bare Ru(0001), reaction Hf(MeCp)2Me(OMe) → C14H19HfO* + H* (by C-H scission; Hf(MeCp)2Me(OMe) = methoxo(methyl)bis(methylcyclopentadienyl)hafnium) at a full inhibitor layer of acetylacetone (enol) (bound by Hacac → C5H7O2* + ½ H2; 2.5 per nm²), less one molecule per cell,, 1.57 nm² cell
functional: r²SCAN+rVV10
Bader net atomic charge of the reacting Ru at the saddle point: 0.09 e
Bader net atomic charge of the reacting C at the saddle point: -0.25 e
Bader net atomic charge of the reacting H at the saddle point: -0.02 e